C (Fd-3m), interstitial C next to interstitial C, charge -1, C1 symmetry by PBEsol at r²SCAN's lattice -> d_min(C–C) at the defect 1.290 angstrom, 2nd-shortest C-C bond length at the defect 1.359 angstrom
CuAu-I ordered In0.5Ga0.5As, carbon–carbon complex (C(As)–C(As)), In/Ga alternating (001) planes (ordered model, real alloy largely random), q = +2, C1 point symmetry by PBEsol at r²SCAN's lattice -> bond length r(C–C) in the defect center (64-site supercell, one k point) 1.266 angstrom